First-principles data

Crystal  Functional  Segregation energy per defect [eV]  Grain boundary excess volume [Å]
S-decorated (10-12) grain boundary of Ru (interstitial site no. 1)  PET-MAD (a learned potential)  -0.597  0.847